DFT results

[DFT-LDA] ScInGa₂O₆ (R3, No. 146): theoretical minimum direct band gap = 2.933 eV
[DFT-LDA] NiAl (C2/m, No. 12), +2% biaxial strain in the (010) plane: E_strained − E_unstrained = 8.236 meV per atom, mean in-plane stress (negative in compression) = 5.425 GPa